Task: estimate the HSE06 result for Ba2SrGa2 (P-3m1).
Answer: bulk modulus 17 GPa

Task: estimate the PET-OMat-S (machine-learned potential) result for LiNbSeO6 (R3).
Answer: bulk modulus 121 GPa

Q: What does r²SCAN give for Na₂Li₂Zn₂SeS₃ (Cm, No. 8)?
A: The bulk modulus is 42 GPa.

Task: estimate the PET-OMat-S+D3(BJ) (machine-learned potential) result for Ti₃PtS₄Se₂Te₂ (P1, No. 1).
Answer: bulk modulus 40 GPa

Q: What does r²SCAN give for Ge₅SSe₂Te₂ (R3m, No. 160) (remark: doubtful: it relaxed to a cell whose proportions differ from the given one's by over 8%)?
A: The bulk modulus is 32 GPa.

Task: estimate the SevenNet-l3i5 (machine-learned potential) result for CdGaSbSe (R3m).
Answer: bulk modulus 38 GPa

Q: What does PET-OMAD-S (machine-learned potential) give for Zr₆Ge₂Al (P-62m, No. 189)?
A: The bulk modulus is 108 GPa.

Task: estimate the PBEsol result for Cs₂RbTlF₄ (P2/m, No. 10).
Answer: bulk modulus 29 GPa

Q: What does PET-MAD-S 1.6+D3(BJ) (machine-learned potential) give for ScIn₂AlN₄ (R3m, No. 160)?
A: The bulk modulus is 216 GPa.

Task: estimate the PET-OMAD-S (machine-learned potential) result for K₆Au₂Se₃S (R3, No. 146).
Answer: bulk modulus 19 GPa

Q: What does PBEsol give for LiNbOsSn (F-43m)?
A: The bulk modulus is 181 GPa.

Q: What does SevenNet-0+D3(BJ) (machine-learned potential) give for W4Se5STe2 (P1)?
A: The bulk modulus is 53 GPa.

Q: What does Stillinger-Weber (force field) give for zinc-blende ZnS (F-43m)?
A: The bulk modulus is 79 GPa.
Experiment gives it a bulk modulus of 76 GPa (zincblende).

Task: estimate the PET-OMat-S+D3(BJ) (machine-learned potential) result for K₂HgBrCl₃ (Cm, No. 8).
Answer: bulk modulus 13 GPa

Task: estimate the PBEsol result for HfMo5 (P4/mmm).
Answer: bulk modulus 237 GPa

Q: What does optB88-vdW give for In₂ZrF₆ (P-3m1, No. 164)?
A: The bulk modulus is 31 GPa.